DFT results

Ba6AgS5 (space group P-3m1)
functional: r2SCAN+rVV10
bulk elastic modulus: 40 GPa

ZnMo2O7 (space group P2_1/c)
functional: an optimally tuned hybrid (PBE-based, with a spin-orbit correction)
calculated smallest vertical gap minus fundamental gap at the optimally tuned hybrid level: 0.01 eV

Co2Ga4O9 (space group C2/m)
functional: r2SCAN+U
V/N: 10.0 A^3/atom

bismuth tin oxide (space group Cc)
functional: r2SCAN
G: 61 GPa
Young's modulus of elasticity: 156 GPa

Zr2CuSb3 (space group P-4m2), (001) surface
functional: PET-MAD, on structures that it relaxed and DFT didn't
remark: on (001), nearest to Zr
E_a(H2(g) dissociative adsorption, MLIP//MLIP): 0.91 eV
H2 dissociation barrier from the adsorbed state, with energies and relaxed structures from a machine-learned interatomic potential: 1.15 eV
H2 dissociation TS energy from a machine-learning potential on structures it optimized: 0.91 eV

CsAgUTeS2 (space group Cmcm)
functional: r2SCAN+rVV10
formation enthalpy: -1.24 eV atom⁻¹

(112) Zn12As7Te2 surface (space group C2/m)
functional: PBEsol
electron work function: 4.98 eV

Ag3V4S8 (space group Cm)
functional: r2SCAN
V/N: 18.7 A^3/atom

Ti2Mo2Al (space group R-3m)
functional: r2SCAN
calculated VBM–CBM gap: 0.00 eV

ThMn2B2C (space group I4/mmm)
functional: r2SCAN
magnetization M: 0.00 μ_B/atom

SrCa3Zr16C12N8 (space group R-3m)
functional: r2SCAN
formation enthalpy: -1.28 eV atom⁻¹

zinc silicon diarsenide (space group C222)
functional: r2SCAN
formation enthalpy: -0.27 eV atom⁻¹
experiment: ZnSiAs2 (I-42d): formation enthalpy = -92.9 kJ/mol, or -0.241 eV/atom

(100) NbCo5 surface (space group P4/mmm)
functional: r2SCAN
surface energy σ: 2.54 J m-2

SrCa2B12O21 (space group Pmn2_1)
functional: r2SCAN
bulk elastic modulus: 148 GPa

Sc4Ta2B6N3 (space group P-3m1)
functional: r2SCAN
ρ: 7.08 g/cm^3
energy above the lowest-energy combination of other phases: 63 meV/atom
E_coh: 6.91 eV atom⁻¹
DOS at the Fermi level: 0.29 per eV per atom

Ca7BeMn8Te8O48 (space group P1)
functional: r2SCAN+U
Young's modulus of elasticity: 153 GPa